First-principles data

| formula | space group | system | method | remark | photon energy at which absorption reaches 1 per μm with spin-orbit coupling [eV] |
|---|---|---|---|---|---|
| indium(II) telluride | #194 | gap: HSE06, wavelength: 589, thickness: 500 | r2SCAN with spin-orbit coupling, by independent particles and with the shift to HSE06's gap, where absorption reaches 1 per μm | - | 1.04 |
| chalcopyrite In0.5Ga0.5P | - | gap: HSE06, wavelength: 1550, thickness: 500 | PBE with spin-orbit coupling, by independent particles and with the shift to HSE06's gap, where absorption reaches 1 per μm | - | 2.07 |
| Zn6Ge3Se5S7 | #8 | gap: HSE06, wavelength: 589, thickness: 500 | r2SCAN with spin-orbit coupling, by independent particles and with the shift to HSE06's gap, where absorption reaches 1 per μm | - | 3.06 |
| Cs2Ag3I7 | #6 | gap: HSE06, wavelength: 589, thickness: 500 | r2SCAN with spin-orbit coupling, by independent particles and with the shift to HSE06's gap, where absorption reaches 1 per μm | by direct transitions alone, 0.17 eV above the indirect gap | 1.49 |
| Ba2BiTaO6 | #148 | gap: HSE06, wavelength: 589, thickness: 500 | PBE with spin-orbit coupling, by independent particles and with the shift to HSE06's gap, where absorption reaches 1 per μm | - | 3.09 |
| sodalite-type Sr4Al6O12Te | - | gap: HSE06, wavelength: 589, thickness: 500 | r2SCAN with spin-orbit coupling, by independent particles and with the shift to HSE06's gap, where absorption reaches 1 per μm | - | 3.62 |
| Bi2AuGeSe5 | #10 | gap: own, wavelength: 589, thickness: 500 | r2SCAN with spin-orbit coupling, by independent particles and with the shift to r2SCAN+rVV10's gap, where absorption reaches 1 per μm | - | 0.56 |
| Mg3SbN | #221 | gap: HSE06, wavelength: 589, thickness: 500 | PBE with spin-orbit coupling, by independent particles and with the shift to HSE06's gap, where absorption reaches 1 per μm | by direct transitions alone, 0.17 eV above the indirect gap | 1.43 |
| TlBi3O4I2 | Amm2 | gap: HSE06, wavelength: 1550, thickness: 500 | PBE with spin-orbit coupling, by independent particles and with the shift to HSE06's gap, where absorption reaches 1 per μm | by direct transitions alone, 0.40 eV above the indirect gap | 2.34 |